Calculated properties

HSE06 on r²SCAN geometries run on Si(100)-(2×1), with one H on each dimer atom, then modified (H replaced by Br: 3.4 per nm²), recoil ejection of Br from the surface, kick along the outward normal to the Br atom, which has 1 Br-Si bond to the surface and is outermost, 1.18 nm² cell at 0 K (remark: the same calculation in r2SCAN missed its lab check on differences between elements' cohesive energies) finished: unrelaxed binding energy of Br (cost of removal as a neutral atom, all atoms fixed) = 3.60 eV
RPBE//rev-vdW-DF2 run on reaction Hacac* → acac* + H* on Si-terminated MnP-type RhSi(011) (axes b < a < c), Hacac: acetylacetone (enol), acac: acetylacetonate (remark: the barrier may be too low, as DFT didn't follow the whole path) finished: activation barrier relative to the adsorbed reactant = 0.54 eV, apparent activation barrier, referenced to the gas-phase reactant = 0.40 eV
a collision-limit estimate on r²SCAN-D4//PBE0-D3(BJ) run on gas-phase reaction Mo(iPr)F5 → MoF5 + iPr (remark: not checked against measurements) finished: maximum possible log10 k∞ at 200 °C, k∞ in s⁻¹ = 7.1, maximum possible log10 k∞ at 300 °C, k∞ in s⁻¹ = 9.4, maximum possible log10 k∞ at 400 °C, k∞ in s⁻¹ = 10.9
HSE06 ΔSCF on r²SCAN geometries run on β-gallium oxide in C2/m, monoclinic, Se on the O site (Se_O), charge 0, on the O site with 3 Ga at 1.84 to 1.94 Å, atom: O with 4 Ga at 1.89 to 2.11 Å, 2.9 Å from the defect (remark: such values missed their lab check) finished: O 1s XPS chemical shift vs. the equivalent site in the defect-free crystal = -0.29 eV, O 1s binding energy minus its site-averaged value in the defect-free lattice = -0.19 eV
RPBE//r²SCAN+rVV10 run on solid NiCl₂ in R-3m, etch reaction NiCl2(s) + H2(g) → NiHCl(g) + HCl(g) (remark: only r2SCAN+rVV10 has a lab check's verdict) finished: overall reaction energy per removed atom = 2.39 eV
PBEsol (partly with r²SCAN force constants) + T-matrix and Boltzmann transport run on 4H-silicon carbide, Zn on the C site (Zn_C), hexagonal C position in the 4H lattice, charge q = +1, 3 unpaired e⁻, free-carrier scattering omitted, defects at 1E20/cm3 (remark: the same calculation in r2SCAN missed its lab check on dopants that give free carriers; the defect's scattering is probably a little low; leaves out scattering by the defect's spin or reorientation; from a small supercell, whose images affect the defect strongly) finished: average rate of phonon scattering by defects at 2 THz = 1.1 ns⁻¹, average rate of phonon scattering by defects at 3 THz = 20 ns⁻¹, average rate of phonon scattering by defects at 4 THz = 540 ns⁻¹, average rate of phonon scattering by defects at 6 THz = 55 ns⁻¹, average rate of phonon scattering by defects at 8 THz = 120 ns⁻¹, average rate of phonon scattering by defects at 12 THz = 130 ns⁻¹
PBEsol on r²SCAN+rVV10 geometries run on perovskite BaTiO3 with 6 Hf for Ti in 8 formula units, one quasi-random cell, stress-free, space group P4mm, pseudocubic axes a ≤ b ≤ c (remark: not checked against measurements) finished: mean Born effective charge Z*aa of Ti = 5.94 e, mean Born charge of titanium in the b direction = 5.94 e, mean Born effective charge Z*cc of Ti = 5.08 e, mean Born effective charge Z*aa of O = -2.94 e, mean Born charge of oxygen in the b direction = -2.94 e, mean Born effective charge Z*cc of O = -2.82 e
rev-vdW-DF2 run on CH₃CO* + O* -> CH₂CO* + OH* on Mo (110) (remark: not checked against measurements) finished: reaction energy with each species adsorbed separately = 0.90 eV
r²SCAN-D4/SMD//B3LYP-D4 run on the aqueous cleavage of the Si-H bond of Si(OH)F2-H by OH⁻, 3 further explicit waters, etchant at 1 mol/L, associative path (remark: this method missed its lab check; the change with temperature is unreliable) finished: common logarithm of the transition-state theory (TST) rate per bond per second in 1 molar etchant at 80 °C = 4.3
LDA run on wurtzite AlN alloyed with Be at 4.17% of the metal sites and O at 4.17% of the non-metal sites, zero external stress, random alloy modelled by one Al₄₆Be₂N₄₆O₂ SQS, no domain walls (remark: not checked against measurements) finished: e33 = 1.68 C/m2, e31 = -0.58 C/m2, e15 = -0.31 C/m2, clamped-film piezoelectric coefficient e31,f = -1.08 C/m2
LAK on r²SCAN geometries run on In-Zn-O in the amorphous phase (In:Zn at. ratio 2:1), O atom (bonded to 3 In and 1 Zn at 1.94 to 2.24 Å), pristine structure from quench run 2 (remark: such values missed their lab check; a learned potential made the glass) finished: nuclear quadrupole coupling constant C_Q of ¹⁷O = -1.62 MHz
transition-state theory on HSE06-D3(BJ)//r²SCAN+rVV10 run on a-Si₃N₄ with an areal density of 4.3 per nm² for NH₂ and 4.3 per nm² for NH, reaction MoO2Br2 → MoO2Br2* (in which the surface's Si-N bond parts) at a full inhibitor layer of acetic acid (bound by AcOH + NH2* → C2H3O2* + NH3; 4.3 per nm²), less one molecule per cell,, surface cell area 1.16 nm², p = 10 Pa (remark: not checked against measurements; its edge-sharing tetrahedra may be unusually reactive; one patch of a glass that a learned potential made; the slab has a lower form; with estimated vibrations) finished: log k (base 10, k in s⁻¹) for the surface reaction from the adsorbed state at 400 °C = 3.7
r²SCAN+rVV10 run on a free-standing (001) film of 6 cation layers cut from θ (C2/m) Al2O3, indexed on a 11.8 × 2.9 × 5.6 Å cell, 2×1 cell, with 2 × (O replaced by NH) on each face per 34 Å² cell (remark: not checked against measurements) finished: average bond length d_avg of surface O coordinated to 3 metal atoms = 1.87 angstrom, average Bader charge of 3-fold coordinated surface O = -1.67 e, average bond length d_avg of surface O coordinated to 4 metal atoms = 1.93 angstrom, average Bader charge of 4-fold coordinated surface O = -1.69 e
B2GP-PLYP-D3(BJ)//ωB97X-D3(BJ) run on gas-phase dissociation TiCl3(NHMe) → TiCl3 + NHMe (remark: not checked against measurements) finished: BDE(0 K) = 3.46 eV
r²SCAN + Boltzmann transport with a constant mean free path run on L10 titanium aluminide, r2SCAN lattice parameters and atomic positions (remark: this method missed its lab check; the bands' parts of the mean Hall coefficient nearly cancel, so unequal scattering could change even its sign) finished: Hall carrier density at 295 K from the absolute value of the average Hall coefficient = 54.1 ×10²² cm⁻³, Hall mobility at 295 K normalized to a 1 nm mean free path = 0.127 cm²/(V s)
LDA on r²SCAN+rVV10 geometries run on 6-cation-layer unsupported (101) slab of polar Pmn2_1 HfO₂, indexed on a 3.4 × 5.1 × 3.8 Å cell, 1×2 cell, with 1 × (O²⁻ added on the positive face and O²⁻ taken off on the negative face) per 52 Å² cell (remark: not checked against measurements; includes the effect of the field from its faces' net charge; it may have no barrier to the lower form; only metastable) finished: surface excess energy per unit area relative to the parent crystal, averaged over both sides = 2.104 J m⁻², E_rel (reference: bulk monoclinic P21/c) = 673.1 meV per cation